Computed values

* C7H5Br2NO2 in P-1, -3% uniaxial strain along [001]: DD-r2SCANH calculated lowest direct band-gap energy E$_{dir}$ 5.064 eV